Computed values

orthorhombic P (space group Cmce, #64), black-phosphorus-type structure, axes a < c < b, in shear on (010) along [101], other stresses relaxed / r2SCAN+rVV10 (remark: not checked against measurements) / critical engineering shear strain at the stress peak 14 %
rhombohedral GeTe (space group R3m, #160), polar rhombohedral structure, in shear on (11-20) along [-1101], other stresses relaxed / RPBE (remark: not checked against measurements; the structure may change to another form before the highest stress) / critical engineering shear strain at the stress peak 10.5 %
orthorhombic Rh2Si (space group Pnma, #62), Co2Si-type structure, axes b < a < c, in shear on (010) along [100], other stresses relaxed / GGA-PBEsol (remark: not checked against measurements) / critical engineering shear strain at the stress peak 13.4 %
cubic NaCl (space group Fm-3m, #225), in shear on (110) along [1-10], other stresses relaxed / r²SCAN (remark: not checked against measurements; in r2SCAN an instability sets in before the peak) / critical engineering shear strain at the stress peak 21 %
tetragonal MgF2 (space group P4_2/mnm, #136), rutile-type structure, in shear on (110) along [001], other stresses relaxed / r²SCAN (remark: not checked against measurements) / critical engineering shear strain at the stress peak 24.5 %
hexagonal Ru (space group P6_3/mmc, #194), in shear on (0001) along [2-1-10], other stresses relaxed / GGA-PBEsol (remark: not checked against measurements; in r2SCAN an instability sets in before the peak) / critical engineering shear strain at the stress peak 15.9 %
monoclinic Cu6Sn5 (space group C2/c, #15), η′-phase structure, axes b < c < a, β = 98°, in shear on (110) along [1-10], other stresses relaxed / GGA-PBEsol (remark: not checked against measurements; earlier instabilities weren't tested) / critical engineering shear strain at the stress peak 17.5 %
hexagonal IrAl3 (space group P6_3/mmc, #194), Na3As-type structure, in shear on (0001) along [-12-10], other stresses relaxed / r²SCAN (remark: not checked against measurements; in r2SCAN an instability sets in before the peak) / critical engineering shear strain at the stress peak 28 %